| Compound | System | Theory | Remark | C_Q (e²qQ/h) of ¹⁷O [MHz] |
|---|---|---|---|---|
| low-density amorphous InGaZnO4 (4.75 g/cm³) | O atom (bonded to 3 In and 1 Zn; 3.09 Å from the defect) at an O vacancy holding two H (charge 0; as two H on metals; the missing O was bonded to 1 In, 1 Ga and 1 Zn; nearest metals Ga at 2.0 Å, Zn at 2.2 Å, In at 2.2 Å, Ga at 3.0 Å and Zn at 3.7 Å) | HSE06 on r2SCAN geometries | such values missed their lab check; a learned potential made the glass | 2.65 |